Simulation summary

Calculations on Rh(C2H4)2Cp adsorbed on Rh(111) precovered with 7.6 CO per nm² (surface cell area 1.57 nm²) with rev-vdW-DF2 yield a sum of net atomic Bader charges over the adsorbate of 0.54 e, a change in work function due to adsorption of -1.45 eV and a highest harmonic wavenumber of the adsorbate of 3134 cm^-1.
With rev-vdW-DF2, we obtain for Ru(PF$_{3}$)$_{5}$ on CO-precovered Ru(0001) (5.7 CO/nm²) (surface cell area 1.59 nm²) a sum of net atomic Bader charges over the adsorbate of -0.02 e, a change in work function due to adsorption of -0.35 eV and a highest harmonic wavenumber of the adsorbate of 907 cm^-1.